DFT results

## the gas-phase dissociation Te(SiMe3) → Te + SiMe3
CCSD(T)//ωB97X-D3(BJ) results
remark: not checked against measurements
bond dissociation energy at 0 K: 2.84 eV

## amorphous gallium-zinc oxide (2:1 Ga:Zn), Ga atom (neighbours O at 1.79, 1.82, 1.86 and 1.88 Å; nearest metal Ga at 3.10 Å; 4.55 Å from the defect) at an O vacancy (charge +1; the missing O was bonded to 2 Ga and 2 Zn; nearest metals Ga at 1.8 Å, Zn at 2.1 Å, Ga at 2.4 Å, Zn at 2.5 Å and Ga at 3.4 Å)
r2SCAN meta-GGA results
remark: a learned potential made the glass; this form is never the stable one in HSE06
net s spin on the atom (in its PAW sphere): 0.003 electrons
net p spin on the atom (in its PAW sphere): 0.003 electrons
net d spin on the atom (in its PAW sphere): 0.001 electrons

## wurtzite Al0.83Sc0.17N with Gd on 8.33% of the cation sites, stress-free, one quasi-random Al36Sc8Gd4N48 cell
DFT (PBEsol) results
remark: the same calculation in r2SCAN+rVV10 missed its lab check
optical permittivity perpendicular to c: 5.35
optical permittivity along c: 5.59

## Be-Ti co-doped wurtzite GaN with 16.7% Be and 16.7% Ti on the cation sites, cell and ions relaxed to zero stress, one Ga32Be8Ti8N48 SQS cell, single ferroelectric domain
r2SCAN meta-GGA results
remark: the same calculation in r2SCAN+rVV10 missed its lab check
piezoelectric constant d33: 4.7 pm/V
piezoelectric constant d31: -1.7 pm/V
piezoelectric constant d15: -1.0 pm/V
piezoelectric constant d33,f of a clamped film (along c): 3.51 pm/V

## Mg-Zr co-doped wurtzite GaN with 8.33% Mg and 8.33% Zr on the cation sites, (0001) film, equibiaxial strain -2%, one SQS realization, cell contents Ga40Mg4Zr4N48
r2SCAN meta-GGA results
remark: the same calculation in r2SCAN+rVV10 missed its lab check
optical permittivity perpendicular to c: 5.48
optical permittivity along c: 5.77

## antipolar orthorhombic (Pbca) Hf0.5Zr0.5O2 with Al on 18.8% of the cation sites and compensating vacancies on 4.69% of the O sites, stress-free, one quasi-random Hf13Zr13Al6O61 cell
r2SCAN meta-GGA results
remark: not checked against measurements
shortest edge of the pseudocubic cell: 5.006 Å
middle edge of the pseudocubic cell: 5.031 Å
longest edge of the pseudocubic cell: 5.166 Å

## clean Si0.5Ge0.5(001)-2×1, band of the Si-H stretch of SiH bonded to two Cl and Si (one mode per cell) at the reacting site after the step SiH2Cl2(g) → SiHCl2* + H* (at the two atoms of one dimer (bare Si and bare Si)), slab model with a cell area of 2.5 nm²
rev-vdW-DF2 results
remark: not checked against measurements; the product may have lower forms
infrared intensity (per cell, field normal to the surface): 0.9 km/mol

## CH3CHCH* dissociation to CH3CHC* + H* at the (0001) surface of cobalt
RPBE//rev-vdW-DF2 results
remark: not checked against measurements
reaction energy (each species adsorbed separately): -0.27 eV

## vanadium(IV) carbide [Fm-3m, cubic], H trapped at a vacancy of C
r2SCAN meta-GGA results
remark: not checked against measurements; run without spin, though r2SCAN would give the crystal moments
log10 of the vacancies per host atom needed to trap half of the H (100 °C): -25.5
log10 of the vacancies per host atom needed to trap half of the H (400 °C): -14.1
log10 of the vacancies per host atom needed to trap half of the H (800 °C): -8.8

## aluminium nitride, defect pair of a native N interstitial and a native N interstitial (N(i)–N(i)), net charge +2 e
r2SCAN meta-GGA results
Bader charge of N (mean over 2 atoms 2.8 Å from the defect's centre): -2.37 e
Bader charge of N (mean over 2 atoms 3.0 Å from the defect's centre): -2.38 e
Bader charge of Al (mean over 2 atoms 3.1 Å from the defect's centre): 2.40 e
Bader charge of Al (one atom 3.4 Å from the defect's centre): 2.40 e
Bader charge of N (mean over 2 atoms 3.8 Å from the defect's centre): -2.39 e
Bader charge of N (one atom 4.6 Å from the defect's centre): -2.40 e

## amorphous In-Ga-Zn oxide (In:Ga:Zn = 5:1:6), O atom (bonded to 3 In and 1 Zn; 3.50 Å from the defect) at interstitial H (charge +1; as a hydroxyl; nearest metals In at 2.5 Å, In at 2.7 Å, In at 2.7 Å, Zn at 2.8 Å and Zn at 3.0 Å)
HSE06 on r2SCAN geometries results
remark: such values missed their lab check; a learned potential made the glass
quadrupole coupling C_Q of ¹⁷O: 2.43 MHz

## lone nickel adatom on monolayer MoS2, unreacted with the surface
r2SCAN+rVV10 results
remark: this method missed its lab check
binding energy against the free atom (positive if bound): 3.27 eV